| crystal | system | functional | remark | result |
|---|---|---|---|---|
| (001)-oriented monoclinic HfO₂ with an aminated surface of 3.8 NH₂ bridges and 3.8 OH bridges per nm² | reaction C4H9S* + H* → BuSH at a full inhibitor layer of butanethiol (bound by BuSH + NH2* → C4H9S* + NH3; 3.8 per nm²), slab cell with a surface area of 1.06 nm² | transition-state theory on optB88-vdW//r2SCAN+rVV10 | r2SCAN+rVV10 missed its lab check on layers' densities and losses; a lower path may exist; the slab has a lower form | log10 of the net rate per site in s⁻¹ at 150 °C, ignoring competing reactions 0.6; log10 of the net rate per site in s⁻¹ at 250 °C, ignoring competing reactions 4.1; log10 of the net rate per site in s⁻¹ at 350 °C, ignoring competing reactions 6.4; log10 of the net rate per site in s⁻¹ at 450 °C, ignoring competing reactions 7.8 |
| bare W(110) | reaction [C4H9S]* + Ru(tmm)(CO)3 → [C4H9S]Ru(tmm)(CO)2* + CO (Ru(tmm)(CO)3 = tricarbonyl(trimethylenemethane)ruthenium) at a full inhibitor layer of butanethiol (bound by BuSH → C4H9S* + ½ H2; 6.1 per nm²), 1.48 nm² cell, gas at 10 Pa | transition-state theory on r2SCAN+rVV10 | not checked against measurements; from a constrained structure, not a true saddle; the final products' energy is unknown; with estimated vibrations | log10 of the net rate per site in s⁻¹ at 150 °C, ignoring competing reactions -97.5; log10 of the net rate per site in s⁻¹ at 250 °C, ignoring competing reactions -79.5; log10 of the net rate per site in s⁻¹ at 350 °C, ignoring competing reactions -67.3 |
| α-cristobalite SiO₂(101) surface with 4.9 Cl atoms per nm² | reaction MoCl5 → MoCl4* + Cl* (opening one of the surface's Si-O bonds), A = 1.63 nm², P = 10 Pa | transition-state theory on rev-vdW-DF2//r2SCAN+rVV10 | this method missed its lab check on sticking probabilities; a lower path may exist; the product can fall back, so it assumes a further step that takes 1 s; with estimated vibrations | log10 of the net rate per site in s⁻¹ at 150 °C, ignoring competing reactions -36.6; log10 of the net rate per site in s⁻¹ at 250 °C, ignoring competing reactions -29.9; log10 of the net rate per site in s⁻¹ at 350 °C, ignoring competing reactions -26.2; log10 of the net rate per site in s⁻¹ at 450 °C, ignoring competing reactions -24.2 |
| clean Cu(111) | reaction Ru(EtCp)2 → C14H17Ru* + H* (by C-H scission; Ru(EtCp)2 = bis(ethylcyclopentadienyl)ruthenium) at a full inhibitor layer of isopropanol (bound by iPrOH → C3H7O* + ½ H2; 3.4 per nm²), A = 1.48 nm², P = 10 Pa | transition-state theory on optB88-vdW//r2SCAN+rVV10 | not checked against measurements; assumes that the H is carried off; the inhibitors move aside, over an unknown barrier; with estimated vibrations | log10 of the net rate per site in s⁻¹ at 150 °C, ignoring competing reactions -15.0; log10 of the net rate per site in s⁻¹ at 250 °C, ignoring competing reactions -12.3; log10 of the net rate per site in s⁻¹ at 350 °C, ignoring competing reactions -10.3 |
| bare Ru(0001) | reaction [C4H9S]* + CoCp2 → C5H5* + [C4H9S]Co(C5H5) (CoCp2 = bis(cyclopentadienyl)cobalt) at a full inhibitor layer of butanethiol (bound by BuSH → C4H9S* + ½ H2; 5.7 per nm²), 1.57 nm² cell, gas at 10 Pa | transition-state theory on optB88-vdW//r2SCAN+rVV10 | not checked against measurements; from a constrained structure, not a true saddle; the final products' energy is unknown; with estimated vibrations | log10 of the net rate per site in s⁻¹ at 150 °C, ignoring competing reactions -65.7; log10 of the net rate per site in s⁻¹ at 250 °C, ignoring competing reactions -53.3; log10 of the net rate per site in s⁻¹ at 350 °C, ignoring competing reactions -44.9 |
| clean TiN(100) | reaction Ru(EtCp)2 → C14H17Ru* + H* (by C-H scission, on the surface's metal atoms; Ru(EtCp)2 = bis(ethylcyclopentadienyl)ruthenium) at a full inhibitor layer of p-toluidine (bound by toluidine → C7H8N* + ½ H2; 5.6 per nm²), less one molecule per cell,, A = 1.78 nm², P = 10 Pa | transition-state theory on rev-vdW-DF2//r2SCAN+rVV10 | not checked against measurements; from a constrained structure, not a true saddle; the final products' energy is unknown; with estimated vibrations | log10 of the net rate per site in s⁻¹ at 150 °C, ignoring competing reactions -43.6; log10 of the net rate per site in s⁻¹ at 250 °C, ignoring competing reactions -35.4; log10 of the net rate per site in s⁻¹ at 350 °C, ignoring competing reactions -29.9 |